DFT results

Q: What does PBEsol ΔSCF on r2SCAN+rVV10 geometries give for a surface Cu atom (bonded to H and 9 Cu, and to Si of the adsorbate; level with the adsorbate-free surface's top heavy atom; one of 2 alike) beside intact adsorbed SiH3(NMe2) on clean Cu(111) (coverage 1.14 × 10¹⁴ cm⁻²) (remark: its lab check passed, but had no case like this)?
A: The Cu 2p3/2 core-level binding energy relative to EF (calibrated against one experimental peak) is 933.39 eV and the Cu 2p3/2 BE shift from the substrate signal is 0.58 eV.

Task: estimate the HSE06 ΔSCF on r2SCAN+rVV10 geometries result for a surface Cu atom (bonded to O, and to Cl of the adsorbate; 0.6 Å below the adsorbate-free surface's top heavy atom) beside intact adsorbed SiMe3Cl on clean Cu2O(111) (coverage 0.81 × 10¹⁴ cm⁻²) (remark: its lab check passed, but had no case like this; another termination may be more stable; the surface is metastable, as it has a lower form; includes a rearrangement of the slab; its calibration, in a metal, may not carry over; at best metastable, as a reacted form is lower; less sure for a transition metal in a compound).
Answer: binding energy Eb of the copper 2p3/2 level with respect to the vacuum level of the surface without adsorbates (calibrated to one measured line) 937.86 eV